Calculated properties

Task: estimate the PET-OMat-S+D3(BJ) (machine-learned potential) result for CsLiH4SO5 (space group Cm) (+3% biaxial (001) strain at constant perpendicular cell length).
Answer: strain energy Es 5.558 meV/atom and average in-plane stress (tensile positive) 1.697 GPa

Q: What does PET-OMat-S (machine-learned potential) give for 8H-SiC (under biaxial strain of +3% in the (10-10) plane)?
A: The strain energy Es is 28.96 meV/atom and the average in-plane stress (tensile positive) is 14.01 GPa.

Q: What does rigid-ion Morse (force field) give for tetragonal BaTiO3 (space group P4mm) (under biaxial strain of +1% in the (110) plane) (remark: doubtful)?
A: The strain energy Es is 2.736 meV/atom and the average in-plane stress (tensile positive) is 3.354 GPa.

Task: estimate the LDA result for RuCo2Si6 (space group P-3m1) (+2% biaxial strain in the (11-20) plane, other dimensions held) (remark: doubtful).
Answer: strain energy Es 13.90 meV/atom